Simulation summary

Formula, Space group, Case, Functional, Remark, Result
polar orthorhombic HfO2, Pca2_1, "migration of the manganese interstitial, path: the lowest for long-range travel along one line, charge 0", HSE06, a change of spin could lower the barrier; not checked against measurements, migration barrier 2.29 eV
tetragonal TiAl3, I4/mmm, "vacancy-mediated nickel diffusion, substitutional on the Al site, paired with V_Al", RPBE on r2SCAN geometries, not checked against measurements; activation energies built on it missed their lab check, migration barrier (within the (001) plane) 1.25 eV; upper bound on the migration barrier (in all three dimensions) 1.51 eV; top of the highest hop in which the guest moves (above the lowest guest-vacancy pair) 1.25 eV
cubic Mo, Im-3m, "vacancy-mediated titanium diffusion, substitutional on the Mo site, paired with V_Mo", RPBE on r2SCAN geometries, not checked against measurements, migration barrier (in all three dimensions) 1.27 eV; top of the highest hop in which the guest moves (above the lowest guest-vacancy pair) 1.08 eV; solute-vacancy binding energy (positive if they attract) -0.06 eV
Al vacancy on Al-terminated D019 Al3Y(10-11), -, most stable bulk-truncated termination, RPBE, the same calculation in r2SCAN missed its lab check on pure metals' adatoms; uses lower magnetic states in which it wasn't relaxed; this ideal face wouldn't be stable in equilibrium, "migration barrier (along [010]) 1.39 eV; activation energy of diffusion, formation plus migration (along [010], stoichiometric crystal at 300 °C) 1.60 eV; migration barrier (across [010]) 1.60 eV; activation energy of diffusion, formation plus migration (across [010], stoichiometric crystal at 300 °C) 1.82 eV"